Simulation summary

NbRu (space group P-6m2), lattice fixed to that of MoRu by r²SCAN => electronic DOS in a window of about ±0.2 eV centered on the Fermi energy 1.031 states/eV per atom, average Fermi velocity 4.727 10⁵ m/s
InGaN₂ (space group P3m1) by PET-MAD-S 1.6 (machine-learned potential) => atomic volume 13 Å^3/atom
W₂Mo₂S₃Se₅ (space group P3m1), (0001) in-plane biaxial strain of -1% by PBE+D3(BJ) => lattice strain perpendicular to the (0001) planes 0.373 %
Nb6ZnSn (space group Pm-3) by GGA-PBEsol (remark: doubtful: it includes the strain energy of another functional's geometry) => E_form -0.1 eV/atom
Mn5Co3 (space group Im-3m) by MACE-MPA-0 (machine-learned potential) => atomic volume 12 Å^3/atom
cubic AgNbO₃, lattice fixed to that of NaNbO₃ by vdW-DF-C09 => theoretical band gap Eg 1.3 eV; vs expt.: unstrained AgNbO3 (phase not stated): band gap 2.9 eV
MgCuO₂ (space group P3m1) by GGA-PBEsol => atomic volume 12 Å^3/atom
Au₂SnBi (space group P-6m2) by GGA-PBE (remark: doubtful: it includes the strain energy of another functional's geometry) => E_form -0.1 eV/atom
ScIn₂BN₄ (space group C2/m) by revTPSS (remark: doubtful: the gap is so narrow that the bands may be inverted) => electron effective mass 0.11 mₑ
CsLiSnN2 (space group P-4m2), -0.5% biaxial strain in the (001) plane by PBE0@PBE => theoretical band gap Eg 2.3 eV
AlGaPAs (space group Pmc2₁), under an applied pressure of 0.5 GPa by GGA-PBEsol => atomic volume 21 Å^3/atom
Au2Cu2InSb (space group I4mm) by LDA (remark: doubtful: it includes the strain energy of another functional's geometry) => E_form -0.1 eV/atom
SrGdAl₃O₇ melilite (space group Cmm2) by PBE+U => atomic volume 13 Å^3/atom
HfZrTi₂Se₈ (space group C222) by r²SCAN => lattice parameter along the a axis 7.372 Å, b lattice parameter 11.02 Å, cell length c 7.374 Å, ρ 5.528 g cm⁻³, mean nearest-neighbour (NN) spacing 2.570 Å, shortest bond length from Ti to its first coordination sphere 2.528 Å
TbAs (space group Fm-3m), +1% uniaxial strain along [110] by GGA-PBEsol => ρ 8.091 g cm⁻³, mean nearest-neighbour (NN) spacing 2.879 Å, shortest bond length from As to its first coordination sphere 2.879 Å, first-shell As bond distance (max.) 2.887 Å, mean transverse strain ε_trans -0.257 %
K₄MoPtF₁₂ (space group R-3m) by PBE+U => maximum local spin moment 1.099 μ_B
BaSrTi₂O₆ (space group Fm-3m), uniaxially strained by -1.5% along [111] by BLYP => electron effective mass 0.57 mₑ
HfVCSi (space group R3m), under an applied pressure of 5 GPa by CHGNet 0.3.0 (machine-learned potential) => atomic volume 13 Å^3/atom
TiN, (001) in-plane biaxial strain of +0.75% by optB88-vdW => minimum optical phonon frequency ω_min at the Γ point (imaginary modes negative) 483.8 cm-1
InI, sheet by HSE06@PBE => theoretical band gap Eg 2.5 eV
HfTiTaN₃ (space group P-3m1), (0001) in-plane biaxial strain of +1.5% by LDA => lattice parameter along the a axis 3.110 Å, cell length c 14.80 Å, ρ 12.03 g cm⁻³, mean nearest-neighbour (NN) spacing 2.165 Å, shortest bond length from Ta to its first coordination sphere 2.168 Å, first-shell Ta bond distance (max.) 2.191 Å
WC-type MoN (space group P-6m2) by PET-MAD-S 1.6 (machine-learned potential) (remark: doubtful: it includes the strain energy of another functional's geometry) => E_form -0.4 eV/atom; vs expt.: MoN (phase not stated): formation enthalpy -17 kcal/mol
NiCu₉ (space group P-6m2), uniaxially strained by -1% along [11-20] by MACE-MPA-0 (machine-learned potential) => atomic volume 12 Å^3/atom
TaNbN₂ (space group Pm), [100] axis strained by +2%, remaining dimensions unchanged by rev-vdW-DF2 => electronic DOS in a window of about ±0.4 eV centered on the Fermi energy 0.139 states/eV per atom